Calculated properties

rhombohedral TiW2N3 (No. 155) was studied in HSE06, where its density of states within about 0.4 eV of the Fermi energy equals 0.280 states/eV per atom.

Within r2SCAN+SOC, trigonal ZrTa2Rh9 (No. 164) is found to have a density of states within about 0.4 eV of the Fermi energy of 0.634 states/eV per atom.

Within r2SCAN, Nb2WZn (P4/mmm) is found to have a density of states within about 0.4 eV of the Fermi energy of 0.505 states/eV per atom.

1T-TaSe2 (P-3m1) was studied in SOGGA, where its density of states within about 0.4 eV of the Fermi energy equals 0.495 states/eV per atom.

orthorhombic Ta2TiAl9 (No. 69) was studied in MS2, where its density of states within about 0.4 eV of the Fermi energy equals 0.263 states/eV per atom.

Within HSE06, tetragonal BaSrLaCa3 (No. 139) is found to have a density of states within about 0.4 eV of the Fermi energy of 1.240 states/eV per atom, a VRH shear modulus G of 9.04 GPa, an E_VRH of 22.66 GPa, a frequency of the highest optical mode at Γ in the computed cell of 149.0 cm⁻¹, a mixing enthalpy with respect to P4/mmm BaSr2Ca3 and P4/mmm BaLa2Ca3 of 26.70 meV per atom and a VRH Poisson's ratio of 0.253.

tetragonal V2Ir3In (No. 123) was studied in SCAN, where its density of states within about 0.4 eV of the Fermi energy equals 0.837 states/eV per atom.

Within r2SCAN, rhombohedral Ga7P2N2Sb3 (No. 160) is found to have a density of states within about 0.4 eV of the Fermi energy of 0.104 states/eV per atom.

Within rVV10, tetragonal V2Se (No. 129) is found to have a density of states within about 0.4 eV of the Fermi energy of 0.846 states/eV per atom.

Within SCAN, monoclinic NaTlFe2S4 (No. 8) (remark: not the ground state; doubtful) is found to have a density of states within about 0.4 eV of the Fermi energy of 0.765 states/eV per atom.

Within PBEsol, ScCo2Cd (C2/m) is found to have a density of states within about 0.4 eV of the Fermi energy of 1.083 states/eV per atom, a spin polarisation of the electronic states near the Fermi level of -52.68 %, a frequency of the highest optical mode at Γ in the computed cell of 258.3 cm⁻¹ and a maximum site-projected spin moment of 0.478 μ_B.

orthorhombic Ni3O4 (No. 65) was studied in HSE06 (remark: not the ground state; doubtful: it relaxed to a cell whose proportions differ from the given one's by over 8%), where its density of states within about 0.4 eV of the Fermi energy equals 0.384 states/eV per atom.

3R-NbSe2 (R3m) was studied in vdW-DF3-opt2, where its density of states within about 0.4 eV of the Fermi energy equals 0.737 states/eV per atom.

orthorhombic CaPd2SiAs (No. 42) was studied in OFR2, where its density of states within about 0.4 eV of the Fermi energy equals 0.458 states/eV per atom.

Within PBEsol, Mg4NbS3O2 (Cm) is found to have a density of states within about 0.4 eV of the Fermi energy of 0.423 states/eV per atom and a frequency of the highest optical mode at Γ in the computed cell of 452.8 cm⁻¹.

Si4GeC3 (Cm) was studied in LDA, where its density of states within about 0.4 eV of the Fermi energy equals 0.166 states/eV per atom.

orthorhombic GdCoSi3 (No. 42) was studied in PBEsol, where its density of states within about 0.4 eV of the Fermi energy equals 0.353 states/eV per atom, its spin polarisation of the electronic states near the Fermi level equals -12.40 % and its maximum site-projected spin moment equals 6.917 μ_B.

WTaNbAl9 (Fmm2) was studied in r2SCAN+SOC, where its density of states within about 0.4 eV of the Fermi energy equals 0.304 states/eV per atom.

Within r2SCAN, orthorhombic ZrPdAl (No. 74) (remark: doubtful: a missing or small moment may come from starting with too little spin, or none) is found to have a density of states within about 0.4 eV of the Fermi energy of 0.903 states/eV per atom.

Within r2SCAN, hexagonal vanadium diboride is found to have a density of states within about 0.4 eV of the Fermi energy of 0.371 states/eV per atom.

tetragonal V2MnRu3 (No. 123) was studied in MGGAC (remark: not the ground state), where its density of states within about 0.4 eV of the Fermi energy equals 0.659 states/eV per atom, its spin polarisation of the electronic states near the Fermi level equals 30.25 % and its maximum site-projected spin moment equals 3.820 μ_B.

Within r2SCAN, tetragonal CoTeO (No. 129) is found to have a density of states within about 0.4 eV of the Fermi energy of 0.436 states/eV per atom, a spin polarisation of the electronic states near the Fermi level of -21.83 % and a maximum site-projected spin moment of 2.455 μ_B.

Within optB88-vdW, orthorhombic ruthenium monosilicide (RuSi) (No. 62) is found to have a density of states within about 0.4 eV of the Fermi energy of 0.657 states/eV per atom.

Within PBEsol, HfZrTi2Ta4Ge4 (Amm2) (at 16 GPa) is found to have a density of states within about 0.4 eV of the Fermi energy of 0.513 states/eV per atom.

Within rVV10, trigonal ZrNb3S8 (No. 164) is found to have a density of states within about 0.4 eV of the Fermi energy of 0.545 states/eV per atom, a VRH shear modulus G of 30.37 GPa, an E_VRH of 74.73 GPa, a C11 of 148.8 GPa, a C12 of 31.88 GPa and a C13 of 13.72 GPa.

Within HSE06, hexagonal niobium diboride is found to have a density of states within about 0.4 eV of the Fermi energy of 0.289 states/eV per atom.

cubic Ge5Sb3 (No. 221) was studied in MS0, where its density of states within about 0.4 eV of the Fermi energy equals 0.473 states/eV per atom.

Hf4NbWAl6 (C2/m) was studied in optB86b-vdW, where its density of states within about 0.4 eV of the Fermi energy equals 0.604 states/eV per atom.

Within r2SCAN, trigonal Zr2S (No. 164) is found to have a density of states within about 0.4 eV of the Fermi energy of 0.436 states/eV per atom.

Within r2SCAN+D3(BJ), trigonal Cs2BiF6 (No. 164) (remark: doubtful: the average over energy may be far from the value at the Fermi level itself, and can even change the other way) is found to have a density of states within about 0.4 eV of the Fermi energy of 0.305 states/eV per atom.

Within TPSS, orthorhombic La2Ti4Pd3Rh (No. 38) is found to have a density of states within about 0.4 eV of the Fermi energy of 0.971 states/eV per atom.

Pt4Ni3PdSi4 (I-42m) was studied in r2SCAN, where its density of states within about 0.4 eV of the Fermi energy equals 0.160 states/eV per atom, its frequency of the highest optical mode at Γ in the computed cell equals 457.7 cm⁻¹ and its mixing enthalpy with respect to P4/nmm PtNiSi and P4/nmm PtPdSi equals 13.94 meV per atom.